crystal; space group; case; functional; remark; result
hafnium(IV) silicate; I41/amd, No. 141; substitutional titanium on the hafnium site complexed with hydrogen at an interstitial site, charge 0, spin 1/2, about C1 symmetry, nucleus: Si with 4 O at 1.60 to 1.69 Å, 3.86 Å from the atom with the most spin; hybrid DFT (HSE06); the isotropic part lacks core polarization; "smallest-magnitude principal value of the ²⁹Si hyperfine tensor -1.10 MHz; ²⁹Si hyperfine parameter A2 (principal values ordered by magnitude) -1.15 MHz; ²⁹Si HF tensor principal value Aii (largest in magnitude) -2.15 MHz"
the transition state of the gas-phase protolysis Ni(CH2CHCH2)2 + CH3CH2OH → Ni(CH2CHCH2)(CH3CH2O) + CH3CHCH2; -; singlet path; ωB97X-D3(BJ); -; "breaking Ni–C bond length 2.09 Å; Ni-C Mayer bond order (breaking bond) 0.78; breaking H–O bond length 1.25 Å; H-O Mayer bond order (breaking bond) 0.37; length of the forming Ni–O bond 1.88 Å; MBO(Ni···O) for the bond being formed 0.51"
yttrium aluminum garnet (Y3Al5O12); -; substitutional copper on the aluminum site, 16a site, 6-fold coordinated by O, average neighbour distance 1.92 Å, with elemental reservoirs; hybrid DFT (HSE06); not checked against measurements; E_f(q = -2, EF = E_VBM) 15.10 eV
ZnO (space group P63mc) with 1.39% Ti occupancy of the Zn sites (5.9×10²⁰ Ti atoms per cm³); -; non-SOC calculation, ordered array of neutral impurities, host at its undoped r2SCAN lattice constants; LAK on r²SCAN geometries; not checked against measurements; "Ti d second-lowest conduction-band level, mean energy relative to the valence band maximum 2.95 eV; bottom of the second-lowest Ti d level in the conduction band above the valence band edge 2.94 eV; highest energy of the second Ti d-like level from the bottom in the conduction band above the top of the valence band 3.01 eV; filling of the second-lowest titanium d level in the conduction band 0.0 %; Ti projection of the second-lowest Ti d-like band in the CB 79 %"
β-Si3N4; P63/m; Mg on Si's site next to Si on N's site, charge +3, on the N site with 3 Si at 1.73 to 1.74 Å; DFT (r2SCAN); "such values missed their lab check; the frozen core may make Si's shifts 10 to 20% too large"; "defect-induced change in the 2p binding energy of one silicon atom 2.1 Å from the center of the defect (initial-state model, relative to the perfect crystal) 1.52 eV; defect-induced change in the 2p binding energy of one silicon atom 2.2 Å from the center of the defect (initial-state model, relative to the perfect crystal) 1.52 eV; defect-induced change in the 2p binding energy of one silicon atom 2.6 Å from the center of the defect (initial-state model, relative to the perfect crystal) 2.15 eV; defect-induced change in the 2p binding energy of one silicon atom 4.0 Å from the center of the defect (initial-state model, relative to the perfect crystal) 1.45 eV"
non-crystalline In–Ga–Zn oxide with [In]:[Ga]:[Zn] = 1:3:6; -; "O atom (bonded to 1 In, 1 Ga and 1 Zn; 2.95 Å from the defect) at an O vacancy holding two H (charge 0; as two H on metals; the missing O was bonded to 3 In and 1 Zn; nearest metals Zn at 2.3 Å, In at 2.3 Å, In at 2.4 Å, In at 2.5 Å and In at 3.0 Å)"; DFT (r2SCAN); "such values missed their lab check; a learned potential made the glass"; "¹⁷O NMR quadrupolar coupling parameter C_Q 4.86 MHz; asymmetry parameter of the nuclear quadrupole interaction 0.78"
alpha-Al2O3; R-3c; C on O's site next to C on O's site, charge +1, spin 1/2, about C1 symmetry, nucleus: Al with 5 O at 1.83 to 2.06 Å and 1 C at 2.09 Å, 2.09 Å from the atom with the most spin; r²SCAN on HSE06 geometries; the isotropic part lacks core polarization; "²⁷Al isotropic hyperfine coupling constant 136 MHz; ²⁷Al anisotropic hyperfine constant b (A∥ = a + 2b) 10.8 MHz"
amorphous gallium zinc oxide with an atomic Ga:Zn ratio of 1:1; -; O atom (bonded to 2 Ga and 2 Zn at 1.92 to 2.14 Å) (the higher in coupling of 2 such), defect-free, melt-quenched sample 4; LAK on r²SCAN geometries; "such values missed their lab check; a learned potential made the glass"; ¹⁷O NMR quadrupolar coupling parameter C_Q 3.03 MHz
wurtzite gallium mononitride; P63mc, No. 186; substitutional arsenic on the nitrogen site complexed with substitutional fluorine on the nitrogen site, total magnetic moment 1 μB for q = +1 and 0 μB for q = 0; DD-r²SCAN; one charge is never the lowest (negative U); "generalized coordinate change ΔQ, charge states +1/0 3.18 amu^½ Å; largest shift in atomic position between the relaxed +1 and 0 charge states 0.30 Å"
α-cristobalite SiO2(101) with a single-silanol density of 4.9 nm⁻²; -; band of the O-H stretch of OH bonded to Si (one mode per cell) at the reacting site after the step O-HfCl3* + H2O2 → O-HfCl2(OOH)* + HCl (earlier: HfCl4 binds at O-H and loses Cl as HCl), 1.6 nm² surface cell; DFT (PBEsol); "not checked against measurements; the product may have lower forms"; integrated IR absorption intensity per cell, polarised along the surface normal 1.5 km/mol
SiBr4* → SiBr3* + Br* on the Mo/Si-terminated (110) surface of tetragonal MoSi2; -; -; r²SCAN+rVV10//rev-vdW-DF2; not checked against measurements; ΔE_rxn (species adsorbed separately) -0.62 eV
H-terminated Ge(110) except at the reaction site; -; reaction F* + H* → HF(g) (recombinative desorption) at two top atoms that face each other across a trough (Ge-F and Sn-H), 1.36 nm² supercell; HSE06-D3(BJ)//r²SCAN+rVV10; r2SCAN+rVV10 missed its lab check on barriers; "E_act 1.24 eV; reverse activation energy from the adsorbed products 0.09 eV; effective energy barrier including the desorption step (largest climb from any state to any later state) 1.69 eV"